Simulation summary

(001)-oriented tetragonal CsO₂ surface, slab thickness = 17.9 Å; r²SCAN+D3(BJ) (remark: doubtful: it includes the strain energy of another functional's geometry); surface energy 0.19 J/m²
tetragonal Pt1 S1 (space group P4₂/m), Sc substituting for Pt (site 2 of 3), 1 out of 16; r2SCAN meta-GGA; computed widest gap near the Fermi level 0.465 eV; computed gap between filled and empty levels 0.000 eV [observed: undoped Pt1 S1 (tetragonal, B17, P42/mmc): optical gap 0.8 eV (polycrystal)]